{"compound": "trigonal LaScTeO₆", "space_group": "P312", "system": "temperature: 300, grain: 20", "method": "r2SCAN", "lattice thermal conductivity along c at 300 K by the Boltzmann equation in r2SCAN [W/(m K)]": 5.77}
{"compound": "triclinic Cu₂ZnSiSe₂S₂", "space_group": "P1", "system": "temperature: 300", "method": "r2SCAN", "lattice thermal conductivity along c at 300 K by the Boltzmann equation in r2SCAN [W/(m K)]": 5.19}
{"compound": "kesterite Cu2ZnGeS4", "space_group": "I-4", "system": "temperature: 300", "method": "r2SCAN", "lattice thermal conductivity along c at 300 K by the Boltzmann equation in r2SCAN [W/(m K)]": 8.25}
{"compound": "wurtzite magnesium selenide", "space_group": "P6₃mc", "system": "temperature: 300, grain: 1", "method": "r2SCAN", "lattice thermal conductivity along c at 300 K by the Boltzmann equation in r2SCAN [W/(m K)]": 27.44}